## amorphous InGaZnO4 (cooled at 3 K/ps), Ga atom (bonded to 4 O; to 5 O without the defect; 1.77 Å from the defect) at an O vacancy (charge 0; the missing O was bonded to 1 In, 1 Ga and 2 Zn; nearest metals In at 1.5 Å, Ga at 1.8 Å, Zn at 2.2 Å, Zn at 2.7 Å and Ga at 3.5 Å)
DFT (r2SCAN) results
remark: such values missed their lab check; a learned potential made the glass; includes a lasting rearrangement of the glass
C_Q (e²qQ/h) of ⁷¹Ga: 11.6 MHz
EFG asymmetry parameter η: 0.58